SiTe$_2$ [C2/c, no. 15], point defect Nb$_\text{Si}$, sublattice concentration 1/12
functional: HSE06+D3(BJ)
net spin moment of the cell: 1 μB
largest spin moment on one atom: 0.787 μB

Re$_2$K$_4$OCl$_{10}$ [Fmmm, no. 69], point defect Al$_\text{Re}$, sublattice concentration 1/4
functional: MS1
remark: not the ground state; doubtful: it includes the strain energy of another functional's geometry
substitution energy: -4.43 eV